Task: estimate the r2SCAN meta-GGA result for the (10-10) surface of Co3Zn (R-3m) (5.8 Å film).
Answer: work function 4.47 eV

Q: What does DFT (PBEsol) give for the (001) surface of YP5 (P21/m) (15.5 Å film)?
A: The work function is 3.65 eV.

Task: estimate the DFT (PBEsol) result for Hf₃ZrBi₂As₂(11-20) surface (P3m1) (5.9 Å thick film).
Answer: work function 4.09 eV

Q: What does r2SCAN meta-GGA give for a (101)-oriented slab of YAuBi₂ (t_film ≈ 8 Å, surface ∥ parent {112}_tet, Sb replacing the outermost Bi)?
A: The work function is 4.26 eV.